Computed values

[PBEsol] YSeO3F (space group P21/c), Ga substituting for Se, 1 in 4: substitution energy = 0.8 eV
[HSE06] BeCdHgS3 (space group P3m1), neutral S vacancy (next to 3 Cd and 1 Hg), 24-atom cell, from the pure elements (remark: doubtful: it includes the strain energy of another functional's geometry): ΔEf = 1.8 eV
[r2SCAN] Au4MgYZn2 (space group R-3m, #166): mean density of states in a window of roughly ±0.4 eV centred on EF = 0.352 states/eV per atom
[r2SCAN+D3(BJ)] Bi2F12Zn (space group P-1, #2), two-dimensional crystal, 1 monolayer: heat of formation = -2.1 eV per atom
[optPBE-vdW] MnO6Ti2Zn (space group R3, #146), substitutional aluminum impurity at the zinc site, 1 of 4 replaced (remark: doubtful: it includes the strain energy of another functional's geometry): substitution energy = -2.4 eV
[BLYP] GaPbV4 (space group P4/mmm, #123): mean density of states in a window of roughly ±0.4 eV centred on EF = 0.802 states/eV per atom
[PBEsol] MnPRh (001) surface (space group Pnma, #62), 10.5 Å thick: mean density of states in a window of roughly ±0.2 eV centred on EF = 0.446 states/eV per atom, spin polarization P close to the Fermi level = -0.93 %, maximum local spin moment = 3.459 Bohr magnetons
[PBEsol] AgCa2 (space group I4/mcm, #140): V/N = 30 Å³/atom
[AM05] Cu2In2NiRhZr2 (space group P-4m2, #115), neutral nickel on the copper site (site 1 of 2), relative to the pure elements, supercell of 32 atoms (remark: doubtful: it includes the strain energy of another functional's geometry): ΔEf = -0.3 eV
[HSE03] TiV3 (100) surface (space group P4/nmm, #129), 8.9 Å thick: mean density of states in a window of roughly ±0.2 eV centred on EF = 0.947 states/eV per atom
[HSE06] CdMg2Se2Te (space group Cmc2_1, #36): heat of formation = -1.1 eV per atom
[PBEsol] PdZn7 (space group Fm-3m, #225), substitutional cobalt impurity at the palladium site, 1 of 4 replaced (remark: doubtful): substitution energy = 1.0 eV
[HSE06] At2Cl2Cs2Pb (space group I4/mmm, #139), neutral interstitial hydrogen, relative to the pure elements, supercell of 35 atoms (remark: doubtful: it includes the strain energy of another functional's geometry): ΔEf = 2.2 eV
[r2SCAN] Mo3Ta4 (space group R-3m, #166), substitutional hafnium impurity at the tantalum site (site 1 of 2), 1 of 16 replaced: lattice constant a = 4.573 Å, lattice constant c = 19.71 Å, ⟨d⟩ from the doped site to its 14 NNs = 3.012 Å, relative variation of the volume per atom = 0.625 %
[LDA] Al3NiRhRu (space group P4mm, #99), substitutional gallium impurity at the aluminum site (next to 6 Al, 4 Ni and 4 Ru), 1 of 12 replaced (remark: doubtful: it includes the strain energy of another functional's geometry): substitution energy = 0.6 eV
[PBEsol] Cl6CsInK2 (space group R3, #146), substitutional selenium impurity at the chlorine site (site 1 of 2), 1 of 18 replaced: total magnetization of the cell = 1 Bohr magnetons, maximum local spin moment = 0.626 Bohr magnetons